With HSE06@PBE, we obtain for HZO [No. 115] a calculated largest spacing between adjacent energy levels near the Fermi level of 6.320 eV and a calculated electronic gap between occupied and empty levels of 6.320 eV.
With GGA-PBE, we obtain for the (100) surface of Ni3Fe [I4/mmm] (5.3 Å film) a net spin moment of 1.26 μ_B/atom.
With GGA-PBE, we obtain for TaNbFe4Al2 [R-3m] a C33 of 397.8 GPa, a C44 of 133.5 GPa, a Poisson's ratio (Hill) of 0.243, a vL (polycrystal) of 6.698 km/s, a transverse wave speed cT in a polycrystalline solid of 3.901 km/s and a θD^el of 548.4 K.
With r²SCAN, we obtain for Pb_Ti (site 2 of 2) in Hf1 Si8 Ta1 Ti2 [No. 6] (on 1 of 4 sublattice sites) a lattice constant a of 7.280 angstrom, a lattice parameter b of 3.621 angstrom, a lattice constant c of 7.457 angstrom, an average distance from the dopant site to its 10 nearest neighbors of 2.905 angstrom and a ΔV/V (per-atom volumes) of 6.942 %.